When a substitutional P impurity at the In site (PIn) in bixbyite In$_{2}$O$_{3}$ (In site with C2 symmetry, charge state +2) is calculated with DFT (r2SCAN), the displacement of P from the lattice site is 0.44 Å.
We ran DFT (r2SCAN) on P on As's site in zinc-blende AlAs (F-43m) (neutral) and found that its displacement of P from the lattice site is 0.00 Å.
We ran DFT (r2SCAN) on P on Mg's site in MgO (Fm-3m) (charge +1) and found that its displacement of P from the lattice site is 0.33 Å.
We ran DFT (r2SCAN) on a substitutional P impurity at the O site (PO) in monoclinic Ga$_{2}$O$_{3}$ (-1 charged defect at the triply coordinated O position with two Ga neighbors on tetrahedral sites, P shifts off-site during optimization) and found that its displacement of P from the lattice site is 0.58 Å.
When a substitutional P impurity at the N site (PN) in AlN (neutral charge state) is calculated with DFT (r2SCAN), the displacement of P from the lattice site is 0.03 Å.
When a substitutional P impurity at the Ga site (PGa) in GaAs (charge state +1, 1 unpaired electron) is calculated with DFT (r2SCAN), the displacement of P from the lattice site is 0.01 Å.
We ran DFT (r2SCAN) on a substitutional P impurity at the As site (PAs) in InAs (neutral charge state) and found that its displacement of P from the lattice site is 0.00 Å.